alpha-NaS, -1% uniaxial strain along [1-100] by DFT (PBE) => calculated E_gap 0.80 eV
CSi3 (P-4m2), at 3 GPa by PET-OMAD-S (machine-learned potential) => lowest zone-center optical phonon frequency (negative if imaginary) 214.8 cm^-1
Tl2MgZnH6 (Fm-3m), +1.6% biaxial strain in the (110) plane by DFT-LDA => calculated E_g (direct) 0.584 eV
GeSi3O8 (C2) by DFT-LDA => m_e* 0.60 m₀